First-principles data

crystal & space group & case & functional & remark & surface formation energy [J/m²] \\
\hline
Mo$_2$As$_3$ (001) surface & No. 11 & 8.6 Å slab & DFT-LDA & doubtful: it includes the strain energy of another functional's geometry & 1.72 \\
Na$_2$PtS$_2$ (100) surface & No. 71 & 10.6 Å slab & DFT-LDA & doubtful: it includes the strain energy of another functional's geometry & 1.34 \\
NiCuAl$_3$ (11$\bar{2}$0) surface & No. 160 & 4.2 Å slab & EAM (force field) & - & 1.42 \\
Pd5NiGeSi2 & Amm2 & (010) surface, 22.5 Å film & r2SCAN+rVV10 & - & 1.84 \\